Calculated properties

* hydroxylated alpha-phase Al$_{2}$O$_{3}$ (0001) with 15.3 × 10¹⁴ bridging OH groups per cm², N atom (in a molecule with no bond to the surface; bonded to 2 C and Si; one of 2 alike) of intact adsorbed SiH2(NEt2)2, coverage 0.73 per nm²: r2SCAN ΔSCF on r2SCAN+rVV10 geometries (remark: its lab check passed, but had no case like this) N 1s BE (vs. E$_{vac}$ of the adsorbate-free surface, one-point calibration to experiment) 402.68 eV
* initially bare Ta(110), after adsorbing 6.5 O per nm², reaction O(g) → O(surface), 0.92 nm² cell: RPBE//r2SCAN+rVV10 (remark: r2SCAN+rVV10 missed its lab check) average ΔE of reaction over the coverage range from zero to the present coverage -7.43 eV
* amorphous Hf2Si2O5N2, reaction Hf-O + H2 → Hf-H + H-O of one molecule with one Hf-O bond, at one 1.96 Å bond picked for a low transition state, with the attacked Hf bonded to 4 O and 2 N, and the leaving O to 1 Si and 1 Hf at an angle of 131° to the bond, at the transition state: r2SCAN+rVV10 (remark: a learned potential made the glass; the attacked bond doesn't fully break) Bader charge on Hf at the site of attack 2.48 e, Bader charge on the leaving O atom -1.42 e, Bader charge of the molecule-derived attacking H -0.49 e, q$_{Bader}$(transferred H) 0.50 e
* uncovered (0001) face of ruthenium, band of the rock of CH3 bonded to Si (the higher in wavenumber of 2 such; one mode per cell) at the reacting site after the step SiMe3* → SiMe2* + Me* (earlier: SiMe3(NMe2) dissociates at its bond to NMe2), 1.0 nm² cell: GGA-PBEsol (remark: such values missed their lab check in r2SCAN+rVV10; the product may have lower forms) harmonic vibrational frequency 796 1/cm